First-principles data

Crystal, Space group, System, Functional, Result
antifluorite Rb₂Se, Fm3̄m, -, GGA-PBEsol, lowest q = 0 optical phonon frequency ν_opt (minus sign if imaginary) 77.76 cm⁻¹; Tr(κL)/3 at 300 K 1.960 W/m·K; direction-averaged lattice contribution to the thermal conductivity at 300 K with every element isotopically pure 1.971 W/m·K
PSc₂Sn, Cmcm, cell parameters taken from Sc₂GaP, PET-OMat-S (machine-learned potential), lowest q = 0 optical phonon frequency ν_opt (minus sign if imaginary) 64.28 cm⁻¹
As₃Ga₂In₂P, R3m, under 4 GPa pressure, PET-OMAD-S (machine-learned potential), lowest q = 0 optical phonon frequency ν_opt (minus sign if imaginary) 31.67 cm⁻¹
BiLi₃SSe₃, Cm, -, GGA-PBEsol, lowest q = 0 optical phonon frequency ν_opt (minus sign if imaginary) 35.00 cm⁻¹